## Ca2YSbO6 [R-3]
HSE06 results
calculated VBM–CBM gap: 5.80 eV

## Mg4Sb2O9 [No. 165]
HSE06 results
calculated smallest valence-to-conduction band separation at the same k-point: 4.84 eV
calculated Eg^SOC: 4.81 eV

## rock salt CrC
PBEsol results
volume: 8.2 Å³/atom

## CuInSnS4 thiospinel [No. 74]
r2SCAN+rVV10 results
minimum swap energy ΔE_swap over pairs of unlike atoms: 0.06 eV

## AlB2-type CaGa2
r²SCAN results
shear modulus: 34 GPa
elastic modulus: 84 GPa

## Tb32ZnPo31 [No. 221]
r2SCAN+rVV10 results
ΔHf: -1.16 eV atom⁻¹

## Bi2Ge3O9 [No. 176], substitutional Nb on the Ge site
the study of a defect in HSE06 (with r2SCAN's lattice and size correction) results
HSE06 donor ionization energy: 1.08 eV
HSE06 acceptor ionisation energy of the defect, measured from the top of the valence band: 3.55 eV
min(ET − EV, EC − ET) for the deepest defect level in HSE06: 1.08 eV

## (111) Ti3Cu3O surface [No. 227]
r²SCAN results
H adsorption energy (r2SCAN): -1.22 eV
S adsorption energy (r2SCAN): -3.31 eV
E_ads(H) − E_ads(S) (r2SCAN): 2.09 eV

## (110) SrGa2Al2 surface [No. 139]
r²SCAN results
E_vac − EF: 3.71 eV

## TaW3 [Fm-3m], (110) surface
r²SCAN results
O adsorption energy (r2SCAN): -2.151 eV

## α-WB [No. 141]
r²SCAN results
surface energy of the most stable facet and termination in the B-rich limit: 2.72 J/m²
WF of the most easily formed facet in its most stable termination at the boron-rich chemical potential limit: 4.57 eV

## V20Si3C8P [No. 89], no spin
r²SCAN results
ΔHf: -0.64 eV atom⁻¹